r2SCAN meta-GGA run on orthorhombic Ca2NiSi3 (calcium nickel silicide) in Fmmm, orthorhombic, (110)-oriented surface, non-spin-polarized finished: surface energy = 1.13 J/m²
DFT (PBEsol) run on hexagonal Sc6CoSb2 (scandium cobalt antimonide) in P-62m, hexagonal, (11-21)-oriented surface, non-spin-polarized finished: surface energy = 1.26 J/m²